At the r2SCAN+rVV10 level, the (110) facet of AgInS₂ [Pna2₁, #33] shows a specific surface energy of 0.56 J m⁻².
According to r2SCAN, the (11-21) facet of Sm₃NiAl₃Si₂ [P-62m, #189] (spin polarization neglected) has a specific surface energy of 1.27 J m⁻².
At the r2SCAN level, the (001) facet of GaAl₄Cr₂V₅O₁₈ [P-1, #2] shows a specific surface energy of 1.34 J m⁻².
At the r2SCAN level, the (110) surface of Na2MgO2 [Immm] shows a specific surface energy of 0.52 J m⁻².
According to r2SCAN+rVV10, the (101) facet of CuAl₂PN₄ [I-42m, #121] has a specific surface energy of 2.54 J m⁻².
According to r2SCAN, the (30-1) surface of Sc2Zr3CoNi4Sn5 [C2] has a specific surface energy of 1.70 J m⁻².
At the r2SCAN+rVV10 level, the (001) facet of VGa₃ [I4/mmm, #139] shows a specific surface energy of 1.72 J m⁻².
According to r2SCAN+rVV10, the (11-28) facet of Ba₂AgAsSe [P6₃/mmc, #194] has a specific surface energy of 0.74 J m⁻².
At the r2SCAN level, the (20-1) surface of Ca7CuMg16F48 [C2/m] shows a specific surface energy of 0.56 J m⁻².
According to r2SCAN, the (101) facet of ZrSn₂ [Cmcm, #63] has a specific surface energy of 1.01 J m⁻².
According to r2SCAN, the (10-14) facet of Ta₄CN₃ [P6₃/mmc, #194] has a specific surface energy of 2.95 J m⁻².
According to r2SCAN, the (191) facet of Na₃Sr₂CaIn₃O₉ [C2, #5] has a specific surface energy of 0.70 J m⁻².
At the r2SCAN level, the (100) surface of EuZrSi2O7 [C2] shows a specific surface energy of 1.49 J m⁻².
According to r2SCAN+rVV10, the (100) facet of Bi₂Se₂S [Pnma, #62] has a specific surface energy of 0.26 J m⁻².
According to r2SCAN, the (001) facet of Cu₈P₂S₅ [Cm, #8] has a specific surface energy of 0.17 J m⁻².
According to r2SCAN+rVV10, the (100) surface of Tl3CdICl4 [C2/m] has a specific surface energy of 0.17 J m⁻².
According to r2SCAN+rVV10, the (001) surface of Cs2WO4 [Pnma] has a specific surface energy of 0.30 J m⁻².
At the r2SCAN level, the (11-20) facet of Al₂WO₆ [P321, #150] shows a specific surface energy of 1.05 J m⁻².
At the r2SCAN level, the (113) surface of Mn2FePt5 [P4/mmm] shows a specific surface energy of 1.93 J m⁻².
According to r2SCAN, the (100) facet of Nb₃GaSi₅ [C2, #5] has a specific surface energy of 2.11 J m⁻².
At the r2SCAN level, the (230) facet of Mg₂SnSiN₄ [Pc, #7] (remark: may be polar) shows a specific surface energy of 2.07 J m⁻².
At the r2SCAN level, the (01-12) facet of ScIn₂GaO₆ [R3, #146] shows a specific surface energy of 1.36 J m⁻².
At the r2SCAN level, the (110) facet of Zr₄GeN₂ [Cmcm, #63] shows a specific surface energy of 1.88 J m⁻².
According to r2SCAN, the (0001) facet of Co₃Ge₂S₂ [R-3m, #166] has a specific surface energy of 0.48 J m⁻².
According to r2SCAN, the (0001) surface of Mg3B14C6N8 [P-3] has a specific surface energy of 0.06 J m⁻².
According to r2SCAN+rVV10, the (010) surface of NiRhBi4 [P21/c] (no spin) has a specific surface energy of 0.93 J m⁻².
According to r2SCAN+rVV10, the (110) surface of LiGdHg10Se4S8 [P1] has a specific surface energy of 0.39 J m⁻².
At the r2SCAN level, the (011) facet of NdNb₃O₉ [Pna2₁, #33] shows a specific surface energy of 1.15 J m⁻².
At the r2SCAN+U+rVV10 level, the (001) surface of TlCu3O4 [P4/mmm] (remark: may be polar) shows a specific surface energy of 0.37 J m⁻².
According to r2SCAN+rVV10, the (0001) surface of GaSCl [P-3m1] has a specific surface energy of 0.11 J m⁻².
At the r2SCAN level, the (10-1) facet of Hf₂O₂SeS [P2₁, #4] shows a specific surface energy of 0.89 J m⁻².
According to r2SCAN, the (100) surface of UCoGa5 [P4/mmm] has a specific surface energy of 1.46 J m⁻².